Calculated properties

rev-vdW-DF2 predicts that subsurface interstitial F under the Al-terminated γ-TiAl(110) surface (indices of the four-atom cell, 1.5 F atoms/nm², most stable site 2.15 to 5 Å deep) has a largest displacement of a host atom of 0.43 Å and a strain energy of the host lattice of 0.98 eV. rev-vdW-DF2 gives the transition state for diffusion of F into the Si-terminated C54-TiSi2(111) surface (axes a < b < c, the most weakly bound atom of an adsorbed layer of 4.4 F atoms/nm² (3 per cell), with the others left on the surface, between its most stable site on the surface and that up to 2.15 Å deep) (remark: the clean surface is partly reconstructed; the saddle leads to a state with another adatom moved) a largest displacement of a host atom (in the cell, from all its F atoms together) of 0.90 Å and a strain energy of the host lattice (in the cell, from all its F atoms together) of 2.05 eV. rev-vdW-DF2 gives atomic Cl on the Cu(111) surface (2.0 Cl atoms/nm², most stable site) a largest displacement of a host atom of 0.07 Å and a strain energy of the host lattice of 0.06 eV. rev-vdW-DF2 predicts that atomic F on the stepped Mo(321) surface (1.8 F atoms/nm², most stable site) has a largest displacement of a host atom of 0.11 Å and a strain energy of the host lattice of 0.10 eV. rev-vdW-DF2 gives atomic B on the Al-terminated θ-CuAl2(001) surface (1.4 B atoms/nm², most stable site) a largest displacement of a host atom of 0.41 Å and a strain energy of the host lattice of 0.58 eV. rev-vdW-DF2 predicts that O absorbed interstitially below the stepped Ir(211) surface (the most weakly bound atom of an adsorbed layer of 9.6 O atoms/nm² (7 per cell), with the others left on the surface, most stable site 2.15 to 4.3 Å deep) has a largest displacement of a host atom (in the cell, from all its O atoms together) of 0.34 Å and a strain energy of the host lattice (in the cell, from all its O atoms together) of 3.19 eV. rev-vdW-DF2 predicts that N(ads) on the Rh (110) facet (1.6 N atoms/nm², most stable site) has a largest displacement of a host atom of 0.09 Å and a strain energy of the host lattice of 0.12 eV. rev-vdW-DF2 gives subsurface interstitial O under the Al/Co-terminated CoAl(110) surface (the most weakly bound atom of an adsorbed layer of 10.3 O atoms/nm² (7 per cell), with the others left on the surface, most stable site up to 2.15 Å deep) (remark: metastable, as a structure with another adatom moved lies lower) a largest displacement of a host atom (in the cell, from all its O atoms together) of 1.13 Å and a strain energy of the host lattice (in the cell, from all its O atoms together) of 3.90 eV. rev-vdW-DF2 predicts that interstitial carbon just below the Al/Ni-terminated (110) surface of NiAl (1.4 C atoms/nm², most stable site 2.15 to 4.3 Å deep) (remark: a whole plane shifted sideways, so it may depend on the slab's size) has a largest displacement of a host atom of 0.64 Å and a strain energy of the host lattice of 1.19 eV. rev-vdW-DF2 predicts that atomic F on the Ru(0001) surface (1.7 F atoms/nm², most stable site) has a largest displacement of a host atom of 0.03 Å and a strain energy of the host lattice of 0.02 eV. rev-vdW-DF2 predicts that subsurface interstitial H under the Si-terminated Mo3Si(110) surface (1.5 H atoms/nm², most stable site 2.15 to 4.3 Å deep) has a largest displacement of a host atom of 0.09 Å and a strain energy of the host lattice of 0.22 eV. rev-vdW-DF2 predicts that atomic H on the Si-terminated NiSi2(111) surface (2.0 H atoms/nm², most stable site) has a largest displacement of a host atom of 0.04 Å and a strain energy of the host lattice of 0.04 eV. rev-vdW-DF2 predicts that interstitial carbon just below the Al/Rh-terminated (110) surface of RhAl (1.3 C atoms/nm², most stable site up to 2.15 Å deep) has a largest displacement of a host atom of 0.83 Å and a strain energy of the host lattice of 1.15 eV. rev-vdW-DF2 gives O(ads) on the W (110) facet (1.8 O atoms/nm², most stable site) a largest displacement of a host atom of 0.10 Å and a strain energy of the host lattice of 0.13 eV. rev-vdW-DF2 predicts that interstitial boron just below the Al/Sc-terminated (111) surface of Al3Sc (1.1 B atoms/nm², most stable site up to 2.15 Å deep) (remark: a host atom moved far off its site) has a largest displacement of a host atom of 1.29 Å and a strain energy of the host lattice of 1.11 eV. rev-vdW-DF2 gives subsurface interstitial B under the ferromagnetic Co(0001) surface (2.1 B atoms/nm², most stable site up to 2.15 Å deep) a largest displacement of a host atom of 1.02 Å and a strain energy of the host lattice of 1.58 eV.